Computed values

We ran revPBE on HfZrTi2Ge4Si4 in C2 and found that its density of electronic states g(E) within roughly 0.4 eV on either side of the Fermi level is 0.341 states/eV per atom.